saddle point for the gas-phase Al(CH3)F2 + HF → AlF3 + CH4 protonolysis reaction, singlet reaction channel by ωB97X-D3(BJ) → magnitude of the imaginary frequency 638 cm-1, total Hirshfeld charge on the first reactant's atoms -0.05 e
saddle point for the gas-phase WBr3F2 + HF → WBr2F3 + HBr protonolysis reaction, reaction path with spin multiplicity 2 by ωB97X-D3(BJ) → magnitude of the imaginary frequency 638 cm-1, total Hirshfeld charge on the first reactant's atoms 0.07 e, net spin population on the first reactant's atoms 0.96
saddle point for the gas-phase Mo(CH2CHCH2)4 + CH3OH → Mo(CH2CHCH2)3(CH3O) + CH3CHCH2 protonolysis reaction, singlet reaction channel by ωB97X-D3(BJ) → magnitude of the imaginary frequency 1192 cm-1, total Hirshfeld charge on the first reactant's atoms 0.05 e
transition state for the gas-phase ligand-exchange reaction SnCl4 + GeH4 → SnHCl3 + GeH3Cl, singlet reaction channel by ωB97X-D3(BJ) → magnitude of the imaginary frequency 317 cm-1, Sn-Ge distance (additional bond between the two reactants) 3.30 Å, Sn-Ge Mayer bond order (additional bond between the two reactants) 0.15, total Hirshfeld charge on the first reactant's atoms -0.15 e
transition state for the gas-phase silylation reaction MoF5 + SiHCl3 → Mo(SiCl3)F4 + HF, reaction path with spin multiplicity 2 by ωB97X-V → magnitude of the imaginary frequency 1000 cm-1, Mo-H distance (additional bond between the two reactants) 1.95 Å, Mo-H Mayer bond order (additional bond between the two reactants) 0.20, Mo-Cl distance (additional bond between the two reactants) 3.27 Å, Mo-Cl Mayer bond order (additional bond between the two reactants) 0.14, total Hirshfeld charge on the first reactant's atoms -0.14 e
transition state of the gas-phase ligand exchange Zr(N(CH3)2)4 + Si2H6 → ZrH(N(CH3)2)3 + CH3N(CH3)SiH2SiH3, singlet reaction channel by ωB97X-D3(BJ) → magnitude of the imaginary frequency 60 cm-1, Zr-Si distance (additional bond between the two reactants) 2.89 Å, Zr-Si Mayer bond order (additional bond between the two reactants) 0.24, Zr-H distance (additional bond between the two reactants) 2.65 Å, Zr-H Mayer bond order (additional bond between the two reactants) 0.13, total Hirshfeld charge on the first reactant's atoms 0.14 e
transition state of the gas-phase silylation WH2Cp2 + SiHCl3 → WH(SiCl3)Cp2 + H2, singlet reaction channel by ωB97X-D3(BJ) → magnitude of the imaginary frequency 493 cm-1, H-Si distance (additional bond between the two reactants) 1.96 Å, H-Si Mayer bond order (additional bond between the two reactants) 0.22, total Hirshfeld charge on the first reactant's atoms 0.23 e
gas-phase protonolysis TS for PtF6 + HN(CH3)2 → Pt(N(CH3)2)F5 + HF, singlet reaction channel by ωB97X-D3(BJ) (remark: spin-contaminated) → magnitude of the imaginary frequency 244 cm-1, total Hirshfeld charge on the first reactant's atoms -0.38 e, magnitude of the net spin population on the first reactant's atoms 0.94
first transition state in the aqueous cleavage of the Ga-O bond of Ga(OH)2(H2O)-OSn(OH)3 (a cluster model of an oxide of In, Ga, Zn or Sn, such as IGZO or ITO) by oxalic acid, 3 further explicit waters, etchant at 1 mol/L, a path on which the metal first binds the new group; at this point: Ga-O forms by B3LYP-D4/C-PCM → magnitude of the imaginary frequency 78 cm-1, Ga-O distance (forming bond) 2.566 Å
the transition state of the gas-phase reaction MoCp2 + SiH(OSiH3)3 → MoH(Si(OSiH3)3)Cp2, triplet path; second reactant: a molecular model of a hydride; surface modeled: silica by ωB97X-D3(BJ) → magnitude of the imaginary frequency 80 cm-1, total Hirshfeld charge on the first reactant's atoms 0.21 e, net spin population on the first reactant's atoms 1.83
the transition state of the gas-phase abstraction MoO2F2 + SiCl3 → MoO2F + SiCl3F, doublet path by ωB97X-D3(BJ) → magnitude of the imaginary frequency 138 cm-1, Mo-Si distance (additional bond between the two reactants) 2.72 Å, Mo-Si Mayer bond order (additional bond between the two reactants) 0.45, total Hirshfeld charge on the first reactant's atoms -0.15 e, net spin population on the first reactant's atoms 0.53
transition state of the gas-phase ligand exchange Ta((CH3)3CN)(N(CH3)2)3 + Al(CH3)3 → Ta((CH3)3CN)(N(CH3)2)2(CH3) + Al(N(CH3)2)(CH3)2, singlet reaction channel by ωB97X-D3(BJ) → magnitude of the imaginary frequency 134 cm-1, Ta-Al distance (additional bond between the two reactants) 2.72 Å, Ta-Al Mayer bond order (additional bond between the two reactants) 0.17, N-Al distance (additional bond between the two reactants) 1.98 Å, N-Al Mayer bond order (additional bond between the two reactants) 0.59, total Hirshfeld charge on the first reactant's atoms 0.16 e
saddle point for the gas-phase Ta(NH2)2F3 + NH3 → Ta(NH2)3F2 + HF protonolysis reaction, singlet reaction channel by ωB97X-D3(BJ) → magnitude of the imaginary frequency 93 cm-1, total Hirshfeld charge on the first reactant's atoms -0.06 e
the transition state of the gas-phase ligand exchange ReF6 + AlI3 → ReF5I + AlFI2, doublet path, step 2 of 2 by ωB97X-D3(BJ) → magnitude of the imaginary frequency 65 cm-1, total Hirshfeld charge on the first reactant's atoms -0.14 e, net spin population on the first reactant's atoms 0.98
transition state for the gas-phase ligand-exchange reaction VCl4 + SiH2Cl2 → VHCl3 + SiHCl3, reaction path with spin multiplicity 2 by ωB97X-D3(BJ) → magnitude of the imaginary frequency 84 cm-1, V-Si distance (additional bond between the two reactants) 3.02 Å, V-Si Mayer bond order (additional bond between the two reactants) 0.22, total Hirshfeld charge on the first reactant's atoms 0.05 e, net spin population on the first reactant's atoms 1.01
first transition state in the aqueous cleavage of the Zn-O bond of Zn(OH)(H2O)2-OZn(OH)(H2O)2 (a cluster model of an oxide of In, Ga, Zn or Sn, such as IGZO or ITO) by oxalic acid, 3 further explicit waters, etchant at 1 mol/L, a path on which the metal first binds the new group; at this point: Zn-O forms by B3LYP-D4/C-PCM → magnitude of the imaginary frequency 62 cm-1
gas-phase transition state en route from VOCl3 and Si2H6 to the addition product V(SiH3O)(SiH3)Cl3, singlet reaction channel by ωB97X-D3(BJ) → magnitude of the imaginary frequency 308 cm-1, V-Si distance (additional bond between the two reactants) 2.70 Å, V-Si Mayer bond order (additional bond between the two reactants) 0.34, total Hirshfeld charge on the first reactant's atoms -0.23 e
saddle point for the gas-phase NbHCl4 + H2 → NbH2Cl3 + HCl protonolysis reaction, singlet reaction channel by ωB97X-D3(BJ) → magnitude of the imaginary frequency 457 cm-1, Nb-H distance (additional bond between the two reactants) 2.15 Å, Nb-H Mayer bond order (additional bond between the two reactants) 0.16, total Hirshfeld charge on the first reactant's atoms -0.01 e
saddle point for the gas-phase WOF4 + PH3 → WO(PH2)F3 + HF protonolysis reaction, singlet reaction channel by ωB97X-D3(BJ) → magnitude of the imaginary frequency 1089 cm-1, total Hirshfeld charge on the first reactant's atoms -0.22 e
transition state of the gas-phase oxidative addition Pt(CH3)2(cod) + H2S → PtH(CH3)2(cod)(SH), singlet path; cod: 1,5-cyclooctadiene by ωB97X-D3(BJ) → magnitude of the imaginary frequency 332 cm-1, total Hirshfeld charge on the first reactant's atoms 0.05 e